amorphous InGaZnO4, Zn atom (neighbours O at 1.95, 1.95, 1.98 and 2.00 Å; nearest metal Zn at 2.93 Å; 4.25 Å from the defect) at an O vacancy (charge +1; the missing O was bonded to 2 Ga and 2 Zn; nearest metals Ga at 1.6 Å, Zn at 1.9 Å, Zn at 2.4 Å, Ga at 2.4 Å and Zn at 3.5 Å) by r2SCAN (remark: a learned potential made the glass; this form is never the stable one in HSE06) => atomic s spin population ρ_s in the PAW sphere 0.002 electrons, p-orbital spin population in the atom's PAW sphere 0.004 electrons, d spin density integrated over the atom's PAW sphere 0.003 electrons